When Co8Pd [I4/mmm] is calculated with EAM (force field), the lowest optical phonon at the zone centre (negative if imaginary) is 140.8 cm⁻¹.
We ran HSE06 hybrid DFT on Cu2SrTe2 [I4/mmm] and found that its lowest optical phonon at the zone centre (negative if imaginary) is 45.77 cm⁻¹.
We ran optPBE-vdW on HfNbN2 [P63/mmc] and found that its lowest optical phonon at the zone centre (negative if imaginary) is 80.93 cm⁻¹.
We ran r2SCAN+D3(BJ) on PtSSe3Ti [P3m1] and found that its lowest optical phonon at the zone centre (negative if imaginary) is 29.91 cm⁻¹.
When LaInSeS [Pm] is calculated with r2SCAN meta-GGA, the lowest optical phonon at the zone centre (negative if imaginary) is 57.42 cm⁻¹.
We ran DFT (PBEsol) on PdAuNiIn [Pmmm] and found that its lowest optical phonon at the zone centre (negative if imaginary) is 91.41 cm⁻¹, its electron-phonon coupling constant λ is 0.114 and its electrons' mean free path at 300 K is 22.90 nm.
We ran DFT (PBEsol) on Al5As4Bi3In2 [R3m] (at the lattice parameters of In2Al5As4Sb3) and found that its lowest optical phonon at the zone centre (negative if imaginary) is 11.00 cm⁻¹.
We ran r2SCAN meta-GGA on AsB3N2 [I-4m2] (under 7.5 GPa pressure) and found that its lowest optical phonon at the zone centre (negative if imaginary) is 275.1 cm⁻¹, its mean lattice thermal conductivity at 300 K is 137.5 W/(m K), its lattice thermal conductivity across the c axis at 300 K is 163.9 W/(m K) and its mean lattice thermal conductivity at 300 K with a single isotope of each element is 143.7 W/(m K).
We ran PET-OMat-S (machine-learned potential) on TiGe3C4 [R3m] and found that its lowest optical phonon at the zone centre (negative if imaginary) is 96.61 cm⁻¹.
When MgTe [R-3m] (+1% biaxial strain in the (0001) plane) is calculated with r2SCAN+D3(BJ), the lowest optical phonon at the zone centre (negative if imaginary) is 62.82 cm⁻¹.
When MoAg2 [R-3m] is calculated with EAM (force field), the lowest optical phonon at the zone centre (negative if imaginary) is 55.01 cm⁻¹.
When CaO6PtW [P312] is calculated with DFT (PBEsol), the lowest optical phonon at the zone centre (negative if imaginary) is 108.5 cm⁻¹, the mean electronic relative permittivity is 5.524, the long-wavelength refractive index (mean over directions) is 2.350 and the birefringence (extraordinary less ordinary index) is -0.628.
When O2Si [P6322] ([0001] axis strained uniaxially by +0.8%) is calculated with HSE06 hybrid DFT, the lowest optical phonon at the zone centre (negative if imaginary) is 19.66 cm⁻¹.
We ran DFT (PBEsol) on CMgN2 [R-3m] and found that its lowest optical phonon at the zone centre (negative if imaginary) is 256.4 cm⁻¹, its mean lattice thermal conductivity at 300 K is 23.97 W/(m K), its lattice thermal conductivity across the c axis at 300 K is 22.63 W/(m K), its lattice thermal conductivity along the c axis at 300 K is 26.65 W/(m K) and its mean lattice thermal conductivity at 300 K with a single isotope of each element is 24.71 W/(m K).
When Fe2MnNZn [P4/mmm] is calculated with PET-OMat-S (machine-learned potential), the lowest optical phonon at the zone centre (negative if imaginary) is 161.1 cm⁻¹.
We ran MACE-MPA-0 (machine-learned potential) on AlAuBa2O4 [P4/mmm] and found that its lowest optical phonon at the zone centre (negative if imaginary) is -75.01 cm⁻¹.